First-principles data

[DFT-PBEsol] cubic Cs2BaSrF6 in Fm-3m (remark: doubtful): hole mass (harmonic mean over directions) = 1.380 m_e
[rev-vdW-DF2] tetragonal Na2CdSiSe4 in I-4: hole mass (harmonic mean over directions) = 1.113 m_e
[DFT-r2SCAN] monoclinic InGaS2Se in Cm: hole mass (harmonic mean over directions) = 0.898 m_e
[DFT-r2SCAN] triclinic Lu3InO4F4 in P1 (remark: doubtful): hole mass (harmonic mean over directions) = 1.844 m_e
[DFT-r2SCAN] monoclinic LuAgS2 in C2: hole mass (harmonic mean over directions) = 0.634 m_e
[DFT-PBEsol] Li2Ba2PAs in P-6m2: hole mass (harmonic mean over directions) = 0.214 m_e, shear modulus (Hill average) = 29.90 GPa, Young's modulus (Hill average) = 72.17 GPa, elastic constant C11 = 84.62 GPa, elastic constant C12 = 18.46 GPa
[HSEsol+SOC] tetragonal Ga4Sn2TeS in I-4: hole mass (harmonic mean over directions) = 0.111 m_e, energy of mixing from Ga2SnTe and Ga2SnS in the I-42d structure = 12.54 meV/atom
[DFT-r2SCAN] tetragonal MgAlGaSnAs4 in I-4: hole mass (harmonic mean over directions) = 0.204 m_e, highest zone-centre vibration of the computed cell = 334.7 cm⁻¹, energy of mixing from MgGa2SnAs4 and MgAl2SnAs4 in the I-42m structure = 1.309 meV/atom
[GLLB-SC] Sr3AsBr3 in Pm-3m: hole mass (harmonic mean over directions) = 0.515 m_e
[DFT (LDA)] PdPtSn2S8 in P-1 (remark: doubtful: the gap is so narrow that the bands may be inverted): hole mass (harmonic mean over directions) = 0.354 m_e
[DFT-PBEsol] trigonal LuHfNbO6 in P-31c (remark: doubtful: two programs disagree under PBEsol): hole mass (harmonic mean over directions) = 1.181 m_e
[DFT-r2SCAN] MgCd4Te3S2 in Cm: hole mass (harmonic mean over directions) = 0.336 m_e, highest zone-centre vibration of the computed cell = 343.8 cm⁻¹, energy of mixing from MgCd4Te5 and MgCd4S5 in the Imm2 structure = 35.74 meV/atom
[DFT-r2SCAN] MgHgZnCdTe4 in Cm: hole mass (harmonic mean over directions) = 0.256 m_e, highest zone-centre vibration of the computed cell = 256.2 cm⁻¹, energy of mixing from MgHgZn2Te4 and MgHgCd2Te4 in the Cm structure = 5.735 meV/atom
[HSE12] HgIn2Te3Se in Cm: hole mass (harmonic mean over directions) = 0.297 m_e, shear modulus (Hill average) = 15.79 GPa, Young's modulus (Hill average) = 40.18 GPa, highest zone-centre vibration of the computed cell = 197.0 cm⁻¹, energy of mixing from HgIn2Se4 and HgIn2Te4 in the P-42m structure = 6.617 meV/atom, Poisson's ratio (Hill average) = 0.272
[DFT (LDA)] Li2O in Fm-3m, +1.5% uniaxial strain along [111]: hole mass (harmonic mean over directions) = 1.371 m_e, energy relative to the unstrained cell = 0.846 meV/atom, uniaxial stress, positive in tension = 2.346 GPa
[DFT-r2SCAN] monoclinic ZnAgGaTe3 in Cm (remark: doubtful): hole mass (harmonic mean over directions) = 0.185 m_e
[DFT-PBEsol] tetragonal InAsO4 in I41/amd: hole mass (harmonic mean over directions) = 2.652 m_e, shear modulus (Hill average) = 54.66 GPa, Young's modulus (Hill average) = 145.0 GPa, elastic constant C11 = 209.5 GPa, elastic constant C12 = 51.73 GPa
[DFT-PBEsol] K2PtS2 in Cmc21 (remark: doubtful): hole mass (harmonic mean over directions) = 1.838 m_e
[DFT (LDA)] hexagonal Lu3Y2GaN6 in P-6m2: hole mass (harmonic mean over directions) = 0.293 m_e
[mBEEF] orthorhombic Sn2GeSi5 in Pmm2: hole mass (harmonic mean over directions) = 0.169 m_e
[DFT-r2SCAN] rhombohedral Sr4As2HBr in R-3m: hole mass (harmonic mean over directions) = 0.882 m_e
[DFT-r2SCAN] tetragonal RbK2TeH in P4/mmm: hole mass (harmonic mean over directions) = 0.919 m_e
[mTASK] SnSi5P8 in Pm (remark: doubtful: the cells may differ in a second way, such as a distortion that only some of them made, so their differences needn't come from the stated change): hole mass (harmonic mean over directions) = 0.802 m_e
[DFT-PBEsol] orthorhombic Al3As2Sb in Imm2 (remark: doubtful): hole mass (harmonic mean over directions) = 0.218 m_e
[DFT-r2SCAN] tetragonal Na2InAlSe4 in I-4: hole mass (harmonic mean over directions) = 0.639 m_e
[r2SCAN+SOC] tetragonal MgHg2BeTe4 in P-4m2: hole mass (harmonic mean over directions) = 0.158 m_e
[DFT (LDA)] rhombohedral MgCd2ZnSe4 in R3m: hole mass (harmonic mean over directions) = 0.201 m_e
[r2SCAN+rVV10] W2S3Te in Imm2: hole mass (harmonic mean over directions) = 1.550 m_e
[vdW-DF2] rhombohedral NaIrSSe in R3m: hole mass (harmonic mean over directions) = 1.001 m_e
[DFT-r2SCAN] trigonal Zn8Se3Te5 in P3m1: hole mass (harmonic mean over directions) = 0.288 m_e
[DFT-HSE06] tetragonal YCuOTe in P4/nmm (remark: doubtful): hole mass (harmonic mean over directions) = 0.431 m_e
[DFT-r2SCAN] monoclinic CsRb3Au2HCl in Pm (remark: doubtful): hole mass (harmonic mean over directions) = 1.173 m_e